DFT results

Within HISS, a Ga_Al-H_i pair in corundum (aluminum(III) oxide) (spin state with total moment 1 μB for defect charge -2 and 0 μB for defect charge -3, metastable form of the defect at charge -2) (remark: it has rearranged away from the named sites; the pair isn't bound at some charges; such values missed their lab check) is found to have an emission width at 0 K (hole capture at charge -3) of 0.84 eV.
Within HISS, Ge on Si's site next to S on C's site in 4H-SiC in P63mc (on the hexagonal site of C and the hexagonal site of Si, net spin 1 μB at charge +1 and 0 μB at charge 0) (remark: the pair isn't bound at some charges; such values missed their lab check) is found to have an emission width at 0 K (hole capture at charge 0) of 0.53 eV.